crystal & system & method & remark & gallium-71 quadrupolar coupling C_Q [MHz] & η$_{Q}$ \\
\hline
amorphous InGaZnO$_{4}$ quenched at 3 K/ps & Ga atom (bonded to 4 O; 3.72 Å from the defect) at an O vacancy (charge 0; the missing O was bonded to 1 Ga and 2 Zn; nearest metals Ga at 1.4 Å, Zn at 1.8 Å, Zn at 1.9 Å, Ga at 2.9 Å and Ga at 3.0 Å) & DFT (r2SCAN) & such values missed their lab check; a learned potential made the glass & -10.2 & 0.63 \\